Within ωB97M-V//ωB97X-D3(BJ), the gas-phase dissociation HfCl3(SMe)⁻ → HfCl3 + SMe⁻ (remark: not checked against measurements) is found to have a dissociation energy D_0 of 3.11 eV.